Relaxed structures from a DFT study of Mn on Al's site in Al2O3 (R-3c)

They can include metastable forms, forms that only their symmetry keeps from distorting, and reference structures, such as a clean host or a free molecule. Many lattices were held, and may come from another functional. Learned potentials proposed many of the starting structures, and made any amorphous part.

A supercell with the defect (75 Al, 1 Mn and 114 O atoms, net moment 4 μB), relaxed in HSE06:
190
Lattice="4.7596 10.9917 -4.3321 7.1393 -9.6178 -4.3321 -11.8989 -1.374 -4.3321" pbc="T T T"
Al -0.012 -0.01 -11.072
Al 0.002 -2.75 -10.591
Al -2.382 1.374 -10.59
Al 2.354 1.379 -10.586
O -3.302 -0.005 -9.753
O 6.214 0.003 -9.75
O 4.023 1.263 -9.753
O -3.108 2.861 -9.751
O -3.103 -5.39 -9.743
O -0.918 -4.124 -9.744
O -3.106 -2.864 -9.747
O 1.654 -2.857 -9.749
O -0.73 -1.266 -9.749
O 4.029 -1.263 -9.747
O 1.452 -0.001 -9.746
O -0.736 1.26 -9.742
O 1.635 2.863 -9.726
O -0.926 4.124 -9.744
O -3.11 5.384 -9.744
Al -4.758 -5.497 -8.902
Al 0.02 -5.47 -8.883
Al -2.378 -1.377 -8.907
Al 2.377 -1.372 -8.904
Al 7.138 -1.373 -8.907
Al -4.758 2.744 -8.913
Al -0.009 2.748 -8.898
Al 4.757 2.748 -8.909
Al -2.382 6.869 -8.904
Al -4.762 -8.248 -8.419
Al -2.377 -4.125 -8.42
Al 2.388 -4.115 -8.421
Al -4.753 -0.002 -8.432
Al 0 0.003 -8.424
Al 4.759 0.002 -8.423
Al 9.518 -0.004 -8.425
Al -2.381 4.124 -8.424
Al 2.374 4.119 -8.418
Al -4.764 8.239 -8.427
O -3.871 -9.64 -7.585
O -6.414 -8.357 -7.581
O -1.769 -8.375 -7.551
O -4.043 -6.754 -7.576
O -6.22 -5.494 -7.579
O -1.452 -5.497 -7.577
O 3.318 -5.483 -7.577
O -4.029 -4.234 -7.58
O 0.734 -4.201 -7.581
O 5.496 -4.23 -7.579
O -6.407 -2.643 -7.584
O -1.651 -2.636 -7.58
O 3.113 -2.631 -7.582
O 7.872 -2.638 -7.58
O -3.836 -1.375 -7.584
O 0.924 -1.367 -7.581
O 5.684 -1.374 -7.585
O 10.44 -1.379 -7.581
O -6.407 -0.128 -7.605
O -1.648 -0.114 -7.583
O 3.11 -0.109 -7.582
O 7.868 -0.114 -7.586
O -4.014 1.488 -7.605
O 0.726 1.487 -7.576
O 5.488 1.487 -7.587
O 10.239 1.481 -7.581
O -6.217 2.744 -7.586
O 3.302 2.748 -7.581
O 8.059 2.749 -7.585
O -1.457 2.751 -7.58
O -4.031 4.012 -7.583
O 0.726 4.014 -7.572
O 5.485 4.011 -7.582
O -6.411 5.604 -7.58
O -1.652 5.608 -7.58
O 3.107 5.608 -7.581
O -3.838 6.869 -7.581
O 0.921 6.872 -7.58
O -6.414 8.125 -7.581
O -1.655 8.134 -7.58
O -4.037 9.725 -7.587
O 0.786 -6.659 -7.549
Al -7.121 1.347 -6.755
Al -7.14 -6.87 -6.737
Al -2.396 -6.862 -6.728
Al 2.404 -6.854 -6.727
Al 9.522 -2.751 -6.735
Al -4.756 -2.749 -6.74
Al 0.002 -2.736 -6.737
Al 4.763 -2.745 -6.739
Al -2.375 1.373 -6.744
Al 2.378 1.375 -6.739
Al 7.139 1.372 -6.745
Al -4.76 5.497 -6.737
Al -0.001 5.498 -6.736
Al 4.758 5.497 -6.738
Al -2.399 9.607 -6.729
Al 2.387 -9.613 -6.254
Al -4.766 -5.495 -6.256
Al 4.768 -5.489 -6.256
Al -7.143 -1.396 -6.274
Al -2.376 -1.376 -6.261
Al 2.382 -1.372 -6.257
Al 7.144 -1.377 -6.26
Al -9.524 2.739 -6.258
Al 4.759 2.749 -6.261
Al -4.745 2.753 -6.274
Al 0.002 2.75 -6.253
Al -2.379 6.868 -6.258
Al 2.379 6.87 -6.257
Al 7.139 6.868 -6.255
Al 0.012 -5.485 -6.243
O -7.909 0.071 -5.484
O -5.622 1.341 -5.497
O 4.031 -9.728 -5.418
O 1.65 -8.127 -5.42
O 6.406 -8.133 -5.419
O -0.924 -6.871 -5.419
O 3.842 -6.866 -5.415
O -3.112 -5.605 -5.413
O 1.66 -5.595 -5.393
O 6.413 -5.608 -5.413
O -5.49 -4.01 -5.413
O -0.728 -4.006 -5.41
O 4.035 -4.007 -5.413
O -8.066 -2.758 -5.42
O -3.302 -2.747 -5.415
O 1.46 -2.743 -5.411
O 6.222 -2.749 -5.415
O -10.257 -1.496 -5.418
O -5.491 -1.489 -5.418
O -0.727 -1.485 -5.416
O 4.036 -1.487 -5.421
O -3.095 0.109 -5.42
O 1.651 0.113 -5.417
O 6.414 0.108 -5.425
O -10.446 1.371 -5.416
O -0.919 1.375 -5.415
O 3.838 1.375 -5.419
O -7.852 2.636 -5.391
O -3.102 2.639 -5.418
O 1.653 2.636 -5.413
O 6.411 2.634 -5.422
O -5.481 4.235 -5.417
O -0.726 4.236 -5.412
O 4.03 4.233 -5.415
O -3.299 5.498 -5.414
O 1.461 5.497 -5.41
O 6.216 5.494 -5.415
O -0.727 6.759 -5.416
O 4.028 6.755 -5.412
O 1.648 8.357 -5.418
O 6.407 8.351 -5.415
O 3.834 9.615 -5.415
Al 4.759 -8.244 -4.572
Al -2.381 -4.121 -4.571
Al 2.384 -4.114 -4.566
Al -9.532 -0.012 -4.575
Al -4.743 -0.002 -4.595
Al 0.002 0.001 -4.574
Al 4.762 -0.002 -4.584
Al -2.376 4.124 -4.571
Al 2.382 4.12 -4.572
Al 4.757 8.241 -4.572
Al 2.377 -6.863 -4.086
Al -4.764 -2.748 -4.092
Al 0 -2.748 -4.09
Al 4.761 -2.75 -4.093
Mn -7.139 1.382 -4.081
Al -2.377 1.377 -4.095
Al 2.383 1.37 -4.091
Al 0.004 5.496 -4.089
Al 4.762 5.492 -4.091
O -4.034 -1.258 -3.253
O -1.459 0 -3.25
O 3.299 -0.017 -3.269
O -4.035 1.266 -3.256
O 3.11 -5.382 -3.243
O 0.921 -4.119 -3.243
O -1.653 -2.859 -3.249
O 3.108 -2.861 -3.249
O 0.724 -1.263 -3.25
O -6.212 -0.016 -3.242
O 0.731 1.261 -3.249
O -1.648 2.861 -3.25
O 3.115 2.862 -3.248
O 0.925 4.12 -3.247
O 3.116 5.376 -3.236
Al -2.381 -1.374 -2.409
Al 2.375 -1.377 -2.41
Al 0 2.744 -2.405
Al -0.005 -0.002 -1.926
